{"formula": "TiCrIrZn", "sg": "No. 216", "case": "(110) surface, 4.3 Å slab", "xc": "DFT (LDA)", "work function [eV]": 4.54}
{"formula": "Rh2Ga2Ge", "sg": "P-3m1", "case": "(10-10) surface, 14.3 Å film", "xc": "DFT-PBEsol", "work function [eV]": 4.59}
{"formula": "YRh2B2C", "sg": "No. 139", "case": "(100) surface, 9.4 Å slab", "xc": "DFT (LDA)", "work function [eV]": 4.55}
{"formula": "La2SeSTe4", "sg": "No. 38", "case": "atomically thin sheet, 2 monolayers", "xc": "optB88-vdW", "remark": "doubtful: the differences between the cells may be largely numerical noise or rounding", "work function [eV]": 5.17}
{"formula": "Sr2Ca4La", "sg": "P3m1", "case": "(11-20) surface, 9.7 Å film", "xc": "HISS", "work function [eV]": 2.72}
{"formula": "TiVMoPt", "sg": "No. 216", "case": "(110) surface, 4.3 Å slab", "xc": "MS0", "work function [eV]": 4.45}
{"formula": "Mg2Si", "sg": "No. 189", "case": "(10-10) surface, 18.2 Å slab", "xc": "mTASK", "remark": "doubtful", "work function [eV]": 3.02}
{"formula": "Li3SmBi2", "sg": "No. 164", "case": "(10-10) surface, 8.1 Å slab", "xc": "DFT-PBEsol", "work function [eV]": 3.89}
{"formula": "YSc2Cu", "case": "(110) slab, thickness t ≈ 8 Å (ordered-cell indices), Li substitution at the outermost Sc sites", "xc": "DFT-PBEsol", "work function [eV]": 3.09}
{"formula": "Au2Sn", "sg": "I4/mmm", "case": "(110) surface, 13.1 Å film", "xc": "DFT-PBEsol", "work function [eV]": 4.57}
{"formula": "WPt2Cu", "sg": "P4/mmm", "case": "(110) surface, 5.9 Å film", "xc": "SOGGA", "work function [eV]": 5.00}
{"formula": "Zr3C2O", "sg": "No. 12", "case": "(010) surface, 4.9 Å slab", "xc": "AM05", "work function [eV]": 2.57}
{"formula": "Hf5CoZn4", "sg": "No. 123", "case": "(110) surface, 4.6 Å slab", "xc": "DFT (LDA)", "work function [eV]": 3.77}
{"formula": "CaPt6B2", "sg": "No. 191", "case": "(10-11) surface, 7.2 Å slab", "xc": "DFT-HSE06", "work function [eV]": 4.97}
{"formula": "NdCoAsO", "sg": "No. 129", "case": "(101) surface, 3.5 Å slab", "xc": "PBEsol+SOC", "work function [eV]": 4.00}
{"formula": "Sc5ZrP6", "sg": "No. 12", "case": "(010) surface, 5.6 Å slab", "xc": "DFT-r2SCAN", "work function [eV]": 3.92}
{"formula": "SrMgAgSn2", "sg": "No. 119", "case": "(100) surface, 11.5 Å slab", "xc": "DFT-HSE06", "work function [eV]": 3.72}
{"formula": "Au3Cu", "sg": "R-3m", "case": "(11-20) surface, 7.1 Å film", "xc": "DFT-PBEsol", "work function [eV]": 4.96}
{"formula": "Au5Cu4", "case": "(001) film, about 7 Å thick, with Li for the outermost Au", "xc": "DFT-HSE06", "remark": "doubtful", "work function [eV]": 3.31}
{"formula": "Pd2Te2SeS", "case": "Cl(Se) center in a sheet, on 1 of 4 sublattice sites", "xc": "DFT-r2SCAN", "remark": "doubtful", "work function [eV]": 6.16}
{"formula": "MoRu3Al2", "sg": "No. 123", "case": "(110) surface, 4.2 Å slab", "xc": "HSEsol", "work function [eV]": 4.89}
{"formula": "PaO2", "sg": "Fm-3m", "case": "(110) surface, 3.8 Å film", "xc": "HISS", "work function [eV]": 2.60}
{"formula": "CsCl-type NpAs", "case": "(110) surface, 14.6 Å slab", "xc": "DFT-r2SCAN", "work function [eV]": 3.79}
{"formula": "Ca3Pt4Si2", "sg": "No. 12", "case": "(010) surface, 4.2 Å slab", "xc": "optB88-vdW", "work function [eV]": 3.64}
{"formula": "Ru4Ni", "sg": "No. 71", "case": "(001) surface, 19.6 Å slab", "xc": "DFT-r2SCAN", "work function [eV]": 4.40}
{"formula": "CuInSn2", "sg": "No. 123", "case": "(110) surface, 4.5 Å slab", "xc": "r²SCAN+SOC", "work function [eV]": 4.51}
{"formula": "MgNi3", "sg": "P63/mmc", "case": "(0001) surface, 8.2 Å film", "xc": "v2-sregTM", "work function [eV]": 4.47}
{"formula": "CoPt3Ni2", "sg": "Cmmm", "case": "(010) surface, 17.0 Å film", "xc": "GAM", "work function [eV]": 4.99}
{"formula": "CaAl4", "sg": "No. 139", "case": "(100) surface, 4.3 Å slab", "xc": "DFT-PBEsol", "work function [eV]": 3.98}
{"formula": "La3NiSi3", "sg": "No. 44", "case": "(010) surface, 6.5 Å slab", "xc": "DFT-r2SCAN", "work function [eV]": 3.62}
{"formula": "MnAsSe4", "case": "V(Mn)^{0} center in a sheet, 36-site supercell", "xc": "r²SCAN+rVV10", "work function [eV]": 5.75}
{"formula": "Y6GaAs2", "case": "(10-10) slab, thickness t ≈ 14 Å (ordered-cell indices), Sc substitution at the outermost Y sites", "xc": "HSE12s", "work function [eV]": 2.91}